DFT results

Rb<sub>2</sub>CuHgBr<sub>6</sub> (P-1, triclinic); r²SCAN+rVV10; computed band gap E<sub>g</sub> 1.03 eV
NaW<sub>2</sub>O<sub>6</sub> (P4/mmm, tetragonal); HSE06; computed band gap E<sub>g</sub> 0.00 eV
CsLiBe<sub>2</sub>O<sub>3</sub> (Cm, monoclinic); HSE06; computed band gap E<sub>g</sub> 4.52 eV
Ca<sub>2</sub>Cu(AsO<sub>4</sub>)<sub>2</sub>·2H<sub>2</sub>O (P2<sub>1</sub>/c, monoclinic); HSE06; computed band gap E<sub>g</sub> 4.44 eV
Rb(ClO<sub>4</sub>)Ne (Cmcm, orthorhombic); r2SCAN; computed band gap E<sub>g</sub> 6.42 eV
NpTcB<sub>4</sub> (Cmmm, orthorhombic); r2SCAN; computed band gap E<sub>g</sub> 0.00 eV
Na<sub>3</sub>CuF<sub>4</sub> (C2, monoclinic); HSE06; computed band gap E<sub>g</sub> 3.16 eV
RbZnSb (P213); r2SCAN; computed band gap E<sub>g</sub> 1.09 eV
CsPd<sub>3</sub>Se<sub>3</sub>S (P3m1, trigonal); r2SCAN; computed band gap E<sub>g</sub> 0.00 eV
MgBe<sub>2</sub>O<sub>3</sub> (Pbcn, orthorhombic); r2SCAN; computed band gap E<sub>g</sub> 5.97 eV
hexagonal Gd2O3 (P-3m1); PBE; computed band gap E<sub>g</sub> 3.20 eV [observed: Gd2O3 (cubic, Ia-3): band gap 5.4 eV]
OsSBr<sub>9</sub> (R3, rhombohedral); r²SCAN+rVV10; computed band gap E<sub>g</sub> 0.91 eV
Rb<sub>2</sub>MgSiS<sub>4</sub> (I-42m, tetragonal); HSE06; computed band gap E<sub>g</sub> 4.82 eV
U<sub>5</sub>C<sub>2</sub>S<sub>2</sub> (R-3m, rhombohedral); r2SCAN; computed band gap E<sub>g</sub> 0.00 eV
Li<sub>5</sub>Tl<sub>2</sub> (R-3m, rhombohedral); PBE; computed band gap E<sub>g</sub> 0.00 eV
La2MgPtGe2 (P3m1); PBE; computed band gap E<sub>g</sub> 0.00 eV